hydroxylated anatase TiO2(001) at a terminal OH coverage of 4.7 nm⁻², C atom (in C9H21O3Ti; bonded to 3 H and C; one of 6 alike) of the adsorbed product of the step O-H* + Ti(OiPr)4 → O-Ti(OiPr)3* + iPrOH, θ = 0.78 nm⁻²
functional: r2SCAN+rVV10
remark: the real surface's full reconstruction is left out; the product may have lower forms
bond length C-H: 1.09 Å
bond length C-C: 1.52 Å
height above the adsorbate-free surface's top heavy atom: 2.6 Å

Si0.5Ge0.5(100)-(2×1), one Cl per dimer atom, with 3.3 Cl per nm² then replaced by F, 1.23 nm² slab cell
functional: RPBE//r2SCAN+rVV10
remark: one random arrangement of the alloy; r2SCAN+rVV10 missed its lab check on level shifts
shift of the vacuum level from the unmodified surface (against the potential deep in the slab): 0.29 eV

hexagonal SrTl2 in P63/mmc, #194, r2SCAN-relaxed structure
functional: HSE06 + Boltzmann transport with a constant mean free path
remark: the same calculation in r2SCAN missed its lab check
ordinary weak-field Hall coefficient at 295 K (negative if electron-like) (field along a): -35.3 ×10⁻¹⁰ m³/C
ordinary weak-field Hall coefficient at 295 K (negative if electron-like) (field along c): -15.4 ×10⁻¹⁰ m³/C
ordinary weak-field Hall coefficient at 295 K (negative if electron-like) (averaged over directions): -28.7 ×10⁻¹⁰ m³/C

NH3 + bare wurtzite ZnO(10-10) system, adsorbed without dissociation, 0.75/nm²
functional: RPBE-D3//r2SCAN+rVV10
adsorption energy (negative if bound): -1.39 eV